Simulation summary

We ran r²SCAN on InAlO$_3$ (#194) and found that its Frohlich coupling (hole) is 3.1 and its Frohlich coupling (electron) is 1.2.
When cubic GaP is calculated with r²SCAN, the Frohlich coupling (hole) is 0.21 and the Frohlich coupling (electron) is 0.18.
We ran r²SCAN on Sr$_2$MgSb$_2$ (#36) and found that its Frohlich coupling (hole) is 0.98 and its Frohlich coupling (electron) is 0.79.
We ran r²SCAN on chalcopyrite GaAs$_{0.5}$P$_{0.5}$ (#122) and found that its Frohlich coupling (hole) is 0.19 and its Frohlich coupling (electron) is 0.086.